DFT results

amorphous SiO2 with 2.1 OSiMe3 and 2.1 OH per nm², O atom (in CH2O2; bonded to H and C; donating an H bond to O) of reacted HCOOH (turned into C2H5O2 (with CH3 from the slab, on Si)), surface concentration Γ = 0.69 nm⁻² | r²SCAN+rVV10 (remark: one small patch, and a learned potential made the glass; the surface is metastable, as it has a lower form; other products may be lower) | d(O–H) 0.97 Å | d(O–C) 1.40 Å | d(H···O) of the donated H-bond 2.11 Å | height above the topmost non-hydrogen atom of the adsorbate-free surface -0.6 Å